A surface Zn atom (bonded to 3 O, and to Cl of the adsorbate; 1.7 Å below the adsorbate-free surface's top heavy atom) beside reacted SiH2Cl2 (split into ClH2Si (on O and Zn) and Cl (on Ga)) on bare amorphous InGaZnO4 substrate (coverage 0.86 per nm²) was studied in r2SCAN ΔSCF on r2SCAN+rVV10 geometries (remark: its lab check passed, but had no case like this; one small patch, and a learned potential made the glass; its calibration, in a metal, may not carry over; other products may be lower), where its E_B(Zn 2p3/2) (adsorbate-free surface E_vac = 0, calibrated to one experimental line) equals 1027.67 eV.